Calculated properties

With DFT-HSE06, we obtain for the (100) surface of MgLaY [I4mm] (5.6 Å film) a density of states within about 0.2 eV of the Fermi level of 0.954 states/eV per atom.
Calculations on a Nb1 W1(110) slab [Amm2] (8.3 Å thick film) with HSE12s yield a density of states within about 0.2 eV of the Fermi level of 0.750 states/eV per atom.
Calculations on an Al2 Nb1 Pt3(110) slab [P4/mmm] (8.0 Å thick film) with DFT-HSE06 yield a density of states within about 0.2 eV of the Fermi level of 0.461 states/eV per atom.
Calculations on a C1 Ti2(100) slab [Pnma] (19.8 Å thick film) with DFT-HSE06 yield a density of states within about 0.2 eV of the Fermi level of 0.520 states/eV per atom.
With DFT-r2SCAN, we obtain for the (11-20) surface of Zr4C2SbS [P-6m2] (8.5 Å film) a density of states within about 0.2 eV of the Fermi level of 0.497 states/eV per atom.
Calculations on a (010) film of Cu2 Ni1 Ti1 (≈8-Å-thick layer with the outermost Cu substituted by Pt, indices in the ordered crystal's lattice basis) with DFT-r2SCAN (remark: doubtful: the cells may differ in a second way, such as a distortion that only some of them made, so their differences needn't come from the stated change) yield a density of states within about 0.2 eV of the Fermi level of 0.681 states/eV per atom.
Calculations on a Mg7 Sn1(100) slab [I4/mmm] (8.9 Å thick film) with DFT-HSE06 (remark: doubtful) yield a density of states within about 0.2 eV of the Fermi level of 0.360 states/eV per atom.
With r2SCAN+SOC, we obtain for the (110) surface of HfZr4Zn [P4/mmm] (6.6 Å film) a density of states within about 0.2 eV of the Fermi level of 1.341 states/eV per atom.